When a neutral Te vacancy in trigonal LiSbTe2 [P-3m1, No. 164] (36-atom cell, μi = μi(pure element)) is calculated with rev-vdW-DF2 (remark: doubtful), the formation energy is 1.67 eV.
When monoclinic ZrSi2GeO8 [P2/m, No. 10] is calculated with MACE-MPA-0 (machine-learned potential), the volume is 9.6 Å3/atom.
We ran PBEsol on the (11-20) surface of trigonal PdTeSe [P3m1, No. 156] (thickness t = 3.9 Å) and found that its electron affinity is 4.12 eV.
We ran LDA on the (110) surface of cubic Re2TaTi [Fm-3m, No. 225] (thickness t = 6.7 Å) (remark: doubtful: it includes the strain energy of another functional's geometry) and found that its surface energy σ is 3.50 J/m2.